DFT results

r2SCAN meta-GGA run on Sn4SiGe5 (#44), (010)-plane biaxial strain: -1% finished: average volume per atom = 27 A^3/atom